First-principles data

interstitial N at the coincidence interface of C54 TiSi2(001) with N-terminated wurtzite AlN(000-1), most stable site, one solute atom per 0.79 nm², matched at 4:9 surface cells, rotated by 0.1°, AlN strained by 2.5% and 1.9%, with a the shortest axis and c the longest by DFT-r2SCAN (remark: an idealized interface, with no sites tried inside the AlN) => solute-to-nearest-Si distance for the N solute 1.77 Å, solute-to-nearest-Ti distance for the N solute 2.10 Å, Bader charge of the nitrogen solute -2.14 e, Voronoi volume V_V of solute N 10.2 Å3